As<sub>5</sub>Nb<sub>8</sub>Si<sub>11</sub> (Pmm2, orthorhombic) / r2SCAN / bulk modulus 166 GPa
Mg5RhPd5Bi (Pmmm) / r2SCAN / bulk modulus 106 GPa
AgHfS<sub>6</sub>Ti<sub>2</sub> (P-31m, trigonal) / r2SCAN / bulk modulus 52 GPa
Hf<sub>6</sub>K<sub>2</sub>P<sub>3</sub>Te<sub>6</sub> (P-31m, trigonal) / r2SCAN+rVV10 / bulk modulus 50 GPa
O<sub>12</sub>Tl<sub>4</sub>Zr<sub>3</sub> (P-1, triclinic) / r2SCAN / bulk modulus 140 GPa
Cu6SnWS8 (P-4m2) / r2SCAN / bulk modulus 82 GPa
ZnNi3O7 (R-3) / r2SCAN+U / bulk modulus 123 GPa
RbS<sub>3</sub>Sb (P2<sub>1</sub>, monoclinic) / r2SCAN+rVV10 / bulk modulus 19 GPa
CoIr<sub>2</sub>Mg<sub>2</sub>Ni (Cmcm, orthorhombic) / r2SCAN / bulk modulus 167 GPa
AlCuLiMg (I-4m2, tetragonal) / r2SCAN / bulk modulus 71 GPa
F<sub>2</sub>O<sub>4</sub>SSn (P2<sub>1</sub>/c, monoclinic) / r2SCAN / bulk modulus 39 GPa
F<sub>35</sub>N<sub>2</sub>OP<sub>7</sub> (P3m1, trigonal) / r2SCAN+rVV10 / bulk modulus 13 GPa